First-principles data

Within PBEsol, a (111) slab of α-W (film thickness 7.3 Å) is found to have a WF of 4.37 eV. In the lab, it shows a work function of 4.35 eV (single crystal, (111) face).
A (010) slab of Pt$_3$Ge (C2/m) (film thickness 7.8 Å) was studied in PBEsol, where its WF equals 5.33 eV.
Within PBEsol, the (110) surface of Ni3Sn2Bi2 (C2/m) (7.7 Å film) is found to have a WF of 4.38 eV.
Within PBEsol, a (111) slab of Co$_3$Au (Pm-3m) (film thickness 6.3 Å) is found to have a WF of 5.16 eV.